Simulation summary

* La$_{2}$Zr$_{2}$O$_{7}$ [Fd-3m, No. 227], Fe atom occupying a Zr lattice site (FeZr), 1 out of 8: PBEsol+DMFT max. long-lived d moment (PM state) 3.901 Bohr magnetons, largest instantaneous d-electron local moment 4.013 Bohr magnetons
* BaPt$_{4}$Si$_{4}$ [I4/m, No. 87], (100) face, t$_{film}$ = 16.9 Å: HSEsol work function Φ 4.21 eV
* CaNbO$_{4}$ [P-1, No. 2]: r²SCAN (remark: doubtful) effective mass of electrons 2.33 mₑ
* Ba$_{2}$CuSn$_{3}$ [Fmmm, No. 69]: PBEsol near-Fermi-level density of states (DOS, window half-width ≈ 0.4 eV) 0.416 states/eV per atom
* Y$_{4}$AgZn [P4/mmm, No. 123], neutral vacancy on the Y sublattice (VY) (next to 4 Zn), 24-atom supercell, referenced to the pure elements: r²SCAN defect formation enthalpy ΔH$_{f}$ 1.98 eV
* Al$_{7}$GeC$_{4}$O$_{4}$ [R3m, No. 160], dopant pair: middle: HSE06 computed widest DOS gap near the Fermi level E$_{F}$ 0.388 eV, computed electronic gap between occupied and empty levels 0.388 eV
* TaNb$_{2}$VN$_{4}$ [P-6m2, No. 187], Ti atom occupying a vanadium lattice site (Ti$_\text{V}$), 1 out of 4: MS-PBEl (remark: doubtful: it includes the strain energy of another functional's geometry) substitutional energy -0.87 eV
* CuAlTe$_{2}$ [I-42d, No. 122], Hf atom occupying an Al lattice site (HfAl), 10% Hf substitution: MS0 M$_{tot}$ per cell 1 Bohr magnetons, largest on-site spin moment 0.571 Bohr magnetons
* Mn$_{5}$FeCo$_{4}$ [P4/mmm, No. 123]: PBEsol near-Fermi-level density of states (DOS, window half-width ≈ 0.4 eV) 0.963 states/eV per atom, DOS spin polarization near E$_{F}$ 72.09 %, largest on-site spin moment 2.738 Bohr magnetons
* BaTiF$_{6}$, thin (11-20)-oriented layer, thickness of about 7 Å, with substitution of the outermost F by H: N12-SX computed direct gap E$_{g}$,dir 4.345 eV
* MnAl [Pm-3m]: PBEsol+DMFT max. long-lived d moment (PM state) 1.976 Bohr magnetons, largest instantaneous d-electron local moment 2.574 Bohr magnetons
* Cu$_{2}$VS$_{4}$ [P-42m, No. 111], two-dimensional structure, N = 2 layers: r2SCAN+D3(BJ) computed bandgap energy 0.00 eV
* LiMgN [F-43m, No. 216], (110) face, t$_{film}$ = 7.0 Å: TASK IP 3.83 eV
* Y$_{2}$Al$_{3}$ [Cmcm, No. 63]: PBEsol V/N 21.7 Å3/atom
* CoPtAl$_{6}$ [Cm, No. 8]: LDA net magnetic moment μ 0.10 μB per atom
* CsRhSe$_{2}$ [P-3m1, No. 164], (11-20) face, t$_{film}$ = 11.6 Å: rev-vdW-DF2 (remark: doubtful: it includes the strain energy of another functional's geometry) specific surface energy 0.57 J/m²
* rock salt NpS, (001) face, t$_{film}$ = 10.8 Å: MACE-MPA-0 (machine-learned potential) specific surface energy 0.84 J/m²
* scheelite-type SrMoO4 [I41/a], V substituting for Sr, 1 in 8: PBEsol M$_{tot}$ per cell 3 Bohr magnetons
* CaF$_{2}$ [Fm-3m, No. 225], Nb atom occupying a Ca lattice site (NbCa), 5% Nb substitution: PBEsol+SOC magnitude of the largest atomic orbital magnetic moment 0.097 Bohr magnetons
* L10 PtMn, Nb atom occupying a Mn lattice site (NbMn), 1 out of 16: HSE06 (remark: doubtful: the run may have ended in a false, metastable or unconverged electronic or spin state) near-Fermi-level density of states (DOS, window half-width ≈ 0.4 eV) 0.303 states/eV per atom
* Zr2SnPtSe8 [P3m1], P substituting for Se (site 3 of 8), 1 in 32: optPBE-vdW substitutional energy 1.69 eV
* CsAgBiCl$_{6}$ [C2, No. 5], (100) face, t$_{film}$ = 10.7 Å: HSEsol (remark: doubtful: the cells may differ in a second way, such as a distortion that only some of them made, so their differences needn't come from the stated change) work function Φ 6.31 eV
* Co$_{4}$Pd$_{3}$ [Immm, No. 71]: PET-OMat-S (machine-learned potential) G$_{VRH}$ 60.01 GPa, modulus of elasticity (Hill average) 160.9 GPa, Hill-averaged Poisson ratio 0.341, polycrystalline longitudinal sound velocity 4.939 km/s, isotropic aggregate V$_{S}$ 2.429 km/s, Debye temperature from elastic constants 345.9 K
* Ti$_{2}$Ir$_{2}$Co$_{2}$ZnAl [P-4m2, No. 115], neutral antisite Al on the Ti sublattice (AlTi) (site 1 of 2), 32-atom supercell, referenced to the pure elements: PET-OMat-S (machine-learned potential) defect formation enthalpy ΔH$_{f}$ 0.23 eV